Computed values

Pt at the (10-12)[1-210] symmetric tilt grain boundary in hcp Ru, substituting for Ru 1.3 Å from the boundary plane, one solute atom per 0.69 nm²
functional: DFT-r2SCAN
remark: this method missed its lab check
energy change on moving the solute from a substitutional site in bulk Ru to the segregation site: -0.04 eV